Simulation summary

Q: What does PBE0-D3(BJ)//ωB97X-D3(BJ) give for the gas-phase dissociation ZrO2 → ZrO + O (remark: not checked against measurements; a ground state's spin is unsure)?
A: The bond dissociation energy (BDE) at 0 K is 6.39 eV.

Q: What does LAK ΔSCF on r²SCAN geometries give for an O atom (neighbours Zn at 2.00 Å (which has 4 O), In at 2.10 Å (5 O), Ga at 2.16 Å (5 O), In at 2.19 Å (5 O); 2.13 Å from the defect) at an O vacancy holding one H (charge +1; as H on metal; the missing O was bonded to 1 In, 2 Ga and 1 Zn; nearest metals Ga at 1.8 Å, Zn at 2.1 Å, In at 2.3 Å, Ga at 2.3 Å and Ga at 3.4 Å) in amorphous InGaZnO4 (remark: not checked against measurements; a learned potential made the glass; without the cell's charged background, about 0.2 eV higher per unit of positive charge)?
A: The O 1s XPS binding energy shift vs. the mean over O atoms in the defect-free film is 0.53 eV.

Q: What does r²SCAN with semicore states give for an O atom (bonded to 3 In and 1 Ga at 1.88 to 2.58 Å) in amorphous In-Ga-Zn oxide (In:Ga:Zn = 4:1:1) (defect-free, quenched sample 3) (remark: such values missed their lab check; a learned potential made the glass)?
A: The ¹⁷O quadrupolar coupling constant C_Q is -3.59 MHz.

Task: estimate the PBE0-D4//rev-vdW-DF2 result for solid Sr(C5Me5)2(thf)2 (C2/c molecular crystal with 4 formula units in the primitive unit cell) (remark: the same calculation in rev-vdW-DF2 missed its lab check on differences between like compounds).
Answer: electronic energy change on sublimation (no vibrational terms) 149.8 kJ/mol, ΔH_sub(298 K) estimated as ΔE_static − 2RT 144.9 kJ/mol and D4 dispersion contribution to the static sublimation energy 153.1 kJ/mol

Task: estimate the HISS result for a dangling bond of Ge3≡Ge• type near the Ge(001)/Al2O3 interface (0.6 Å into the Ge from interface 2, the lower (001) face of Ge against Al2O3, total charge 0, reaction: Ge• + H2 → Ge-H + H) (remark: one path at one site in one model; the released atom ends up bonded, not free; an end point may not be fully relaxed; not checked against measurements).
Answer: ΔEIS vs. DB⁰ + H2(g) 0.17 eV, ETS relative to neutral DB + H2(g) 1.54 eV and reaction energy referenced to isolated reactants, with the products fully separated 1.43 eV

Task: estimate the r2SCAN result for N on O's site in amorphous In-Zn oxide (In:Zn = 1:3) (at an O site originally bonded to Zn at 1.93 Å, Zn at 2.02 Å, Zn at 2.03 Å, In at 2.11 Å) (remark: a learned potential made the glass; not checked against measurements, and a related check on crystals missed; a single hole may be bound too weakly; one site in one model).
Answer: (+/0) CTL below the CBM 0.63 eV, (0/-) CTL below the CBM 0.33 eV, (+/0) CTL above the VBM 0.32 eV and (0/-) CTL above the VBM 0.62 eV

Task: estimate the r²SCAN+rVV10 result for the reaction Si-O + NH3 → Si-NH2 + H-O of one molecule with one Si-O bond in a-SiOₓ (x = 1.75, Si40O70 model) (at one 1.63 Å bond picked as typical, with the attacked Si bonded to 3 O and 1 Si, and the leaving O to 2 Si at an angle of 147° to the bond, in the product) (remark: the glass is a bond-switching model; other bonds change too; the attacked bond doesn't fully break).
Answer: d(Si–O) between the attacked and leaving atoms 2.02 angstrom, distance between the attacked Si and the N of the molecule 1.81 angstrom, separation of the migrating hydrogen from the molecule-derived nitrogen 3.24 angstrom and r(leaving O···transferred H) 0.97 angstrom

Q: What does ωB97M-V//ωB97X-D3(BJ) give for gaseous SnCl(OEt) (name: chloro(ethoxo)tin)?
A: The O 2p character of the orbital vacated on vertical ionization is 31 %, the Sn 5s character of the orbital vacated on vertical ionization is 21 %, the Sn 5p character of the orbital vacated on vertical ionization is 20 %, the Cl 3p character of the orbital vacated on vertical ionization is 13 %, the H 1s character of the orbital vacated on vertical ionization is 7 % and the C 2p character of the orbital vacated on vertical ionization is 5 %.

Task: estimate the scalar-relativistic Hartree-Fock result for a two-atom system of uncharged Ti and As in free space (lowest-energy state found, with respect to the isolated atoms) (remark: not checked against measurements).
Answer: interatomic potential at 0.6 Å 691.6 eV, interatomic potential at 0.7 Å 420.3 eV, interatomic potential at 0.8 Å 270.2 eV, interatomic potential at 0.9 Å 176.7 eV, interatomic potential at 1 Å 114.5 eV and interatomic potential at 1.1 Å 74.61 eV

Task: estimate the r²SCAN on r²SCAN+rVV10 geometries result for an S atom (bonded to 4 Mo of the surface) of reacted SF6 (split into S (on Mo) and 6 × F (on Mo)) on clean Mo(110) (coverage = 0.89/nm2) (remark: other products may be lower).
Answer: Bader charge on S in the ground state -0.85 e, final-state partial charge on S from Bader analysis, including the charge of the core hole -0.64 e and Bader electrons gained by the adsorbate upon core-hole creation (overestimates the charge transfer) 0.81

Q: What does r²SCAN + dilute-defect thermodynamics give for Ni on Al's site in Al3Ni (Pnma) (the 4c Al site) (remark: not checked against measurements)?
A: The low-temperature effective formation energy at exact stoichiometry is 1.51 eV.

Q: What does optB88-vdW//rev-vdW-DF2 give for the elementary step CCHOH* + * → CCHO* + H* on Ir(111) (remark: the same calculation in rev-vdW-DF2 missed its lab check)?
A: The activation barrier relative to the adsorbed reactant is 0.55 eV.

Task: estimate the HSE06 result for a Si dangling bond (backed by three O) near the interface of SiO2 on Si(110) (model 2) (3.5 Å into the amorphous SiO2 from interface 1) (remark: one site in one model; one charge is only metastable; this method missed its lab check).
Answer: (0/-1) charge transition level above the Si VBM 1.98 eV, depth of the (0/-1) transition level below the Si conduction band edge -0.85 eV, trap energy ET − EV for the 0/-1 transition, with respect to the a-SiO2 valence band 5.64 eV and (0/-1) charge transition level below the CBM of amorphous SiO2 1.83 eV

Q: What does ωB97X-D3(BJ) give for the transition state of the gas-phase ligand exchange Ru(Me-amd)2(CO)2 + Al(CH3)3 → Ru(Me-amd)(CH3)(CO)2 + Al(Me-amd)(CH3)2 (singlet path, step 1 of 2; Me-amd: N,N'-dimethylacetamidinate)?
A: The absolute value of the imaginary frequency is 117 cm-1 and the sum of Hirshfeld charges on the atoms of the first reactant is 0.38 e.

Task: estimate the harmonic transition-state theory on optB88-vdW//rev-vdW-DF2 result for the reaction SiH3CH3* → SiH2CH3* + H* on Si-terminated NiSi2(111) (remark: the same calculation in rev-vdW-DF2 missed its lab check on barriers).
Answer: base-10 logarithm of the forward reaction rate constant in s⁻¹ at 200 °C 3.9, base-10 logarithm of the forward reaction rate constant in s⁻¹ at 300 °C 5.3, base-10 logarithm of the forward reaction rate constant in s⁻¹ at 400 °C 6.3, log10 kb (s⁻¹ per site, unit coverages) at 300 °C -0.1 and log10 of the reaction probability per incident gas molecule at 300 °C -6.7

Task: estimate the optB88-vdW//rev-vdW-DF2 result for NH3 on NH/Ru(0001) at a precoverage of 5.9 NH/nm² (supercell area of 1.02 nm²) (remark: the same calculation in rev-vdW-DF2 missed its lab check on clean surfaces).
Answer: energy of adsorption (negative = exothermic) -0.93 eV and change in adsorption energy relative to the clean surface (positive = weaker binding) 0.24 eV

Task: estimate the HSE06 on r²SCAN geometries result for the basal 90° Shockley partial in ZnO (P63mc) (Burgers vector 1/3⟨1-100⟩, line along ⟨11-20⟩, glide plane (0001), lowest core structure found, dipole array with cores 15 Å apart) (remark: this method missed its lab check; the cell has little or no gap, so it may not be converged; an electronic state is unsure; bands overlap or are partly filled).
Answer: highest occupied electronic state of the two cores, referenced to the bulk valence band edge (bulk Eg = 2.54 eV) 1.87 eV and energy of the lowest empty state with respect to the top of the bulk valence band, taken over both cores, at a bulk energy gap of 2.54 eV 1.86 eV

Q: What does r2SCAN give for the Σ13 (31-40)[0001] symmetric tilt grain boundary in hcp Re (remark: this method missed its lab check)?
A: The grain boundary formation energy is 1.535 J m-2 and the excess volume per unit area is 0.32 angstrom.

Task: estimate the r²SCAN ΔSCF on r²SCAN+rVV10 geometries result for an O atom (in C6H18N3O3Sn; bonded to H and O; donating an H bond to O) of the adsorbed product of the step O-Sn(NMe2)3* + O3 → O-Sn(NMe2)2(NMeCH2-OOOH)* (earlier: Sn(NMe2)4 binds at O-H and loses NMe2 as HNMe2) on α-cristobalite SiO2(101) slab with single (Q3) silanols at a coverage of 4.9 nm⁻² (coverage = 0.61/nm2) (remark: its lab check passed, but had no case like this; the product may have lower forms; less sure, as electrons probably drifted into a level that the hole pulls down).
Answer: binding energy Eb of the oxygen 1s level with respect to the vacuum level of the surface without adsorbates (calibrated to one measured line) 539.37 eV, O 1s relative binding energy (substrate line set to zero) 1.40 eV and O 1s XPS shift due to final-state effects, measured from the substrate's own peak -0.18 eV

Q: What does r²SCAN+rVV10 give for the reaction SiMe3Cl → C3H8ClSi* + H* (by C-H scission; SiMe3Cl = chlorotrimethylsilane) on bare Cu(111) (0.88 nm² cell) (remark: this method missed its lab check on barriers)?
A: The activation barrier from the adsorbed state is 1.36 eV and the TS energy relative to separated reactants is 0.79 eV.

Q: What does optB88-vdW//r²SCAN+rVV10 give for the reaction AcOH → OAc* + H* (by O-H scission; AcOH = acetic acid) on amorphous Al2O3 surface bearing 7.2 OH groups per nm² (surface cell area 1.11 nm²) (remark: not checked against measurements; one patch of a glass that a learned potential made; the slab has a lower form)?
A: The ΔE, separated reactants → adsorbed products, annealed surface is -1.45 eV.

Task: estimate the LAK on r²SCAN geometries result for a Ga atom (neighbours O at 1.84, 1.86, 1.87 and 1.89 Å; nearest metal Ga at 3.00 Å; 4.53 Å from the defect) at an O vacancy holding one H (charge 0; as H on metal; the missing O was bonded to 3 Ga; nearest metals Ga at 1.7 Å, Ga at 2.2 Å, Ga at 2.4 Å, Ga at 3.1 Å and Zn at 3.5 Å) in amorphous Ga-Zn-O with Ga:Zn = 5:1 (remark: not checked against measurements; a learned potential made the glass; the isotropic part lacks core polarization; this form is never the stable one in HSE06).
Answer: isotropic hyperfine coupling a_iso of gallium-69 91.0 MHz, smallest-magnitude principal value of the ⁶⁹Ga hyperfine tensor 87.0 MHz, intermediate-magnitude principal value of the ⁶⁹Ga hyperfine tensor 88.0 MHz and largest-magnitude ⁶⁹Ga A-tensor principal component 98.0 MHz

Q: What does ωB97M-V//PBE0-D3(BJ) give for the gas-phase reaction Si(NH2)(NMe2)3 → Si(NMe2)3 + NH2 (remark: not checked against measurements)?
A: The BDE at 298 K is 473.5 kJ/mol, the free energy change ΔG for the reaction at 298 K, 1 bar is 421 kJ/mol, the free energy change ΔG for the reaction at 500 K, 1 bar is 385 kJ/mol and the free energy change ΔG for the reaction at 700 K, 1 bar is 351 kJ/mol.

Q: What does r2SCAN give for F_O in amorphous In-Ga-Zn-O (In:Ga:Zn = 2:2:1) (relative to half a molecule each of F2 and O2, electron chemical potential at the CBM, O site with original nearest neighbours Zn at 1.98, 1.99 Å and In at 2.13, 2.33 Å) (remark: a learned potential made the glass; not checked against measurements; one site in one model; in a larger cell the conduction band may take its electrons)?
A: The energy required to form the defect in charge state -1 is -0.09 eV.